Simulation summary

| formula | space group | case | method | single-grain lattice thermal conductivity κ_l (a axis, 100 nm grain) [W m-1 K-1] | lattice thermal conductivity κ_L of an individual 100 nm crystallite along the b axis [W m-1 K-1] | single-grain lattice thermal conductivity κ_l (c axis, 100 nm grain) [W m-1 K-1] |
|---|---|---|---|---|---|---|
| HoOF | R-3m, rhombohedral | 600 K | DFT (r2SCAN) | 3.1 | 3.1 | 2.2 |
| ScMoO4 | Pbcn, orthorhombic | 300 K | r²SCAN+U | 4.4 | 5.2 | 4.7 |
| CaAl2Se4 | Cccm | at 600 K | r²SCAN+rVV10 | 1.7 | 0.72 | 0.71 |
| SrRh2(P2O7)2 | P-1 | at 300 K | DFT (r2SCAN) | 2.6 | 2.8 | 2.2 |
| NdSe2 | P21/c, monoclinic | 600 K | r²SCAN+rVV10 | 1.1 | 1.2 | 1.1 |
| K3B6O10Cl | R3m, rhombohedral | 600 K | DFT (r2SCAN) | 1.3 | 1.3 | 1.2 |
| MgNiMn3O8 | R-3m | at 300 K | r²SCAN+U | 13 | 13 | 5.4 |
| BaSrS2 | R-3m, rhombohedral | 600 K | r²SCAN+rVV10 | 2.1 | 2.1 | 1.9 |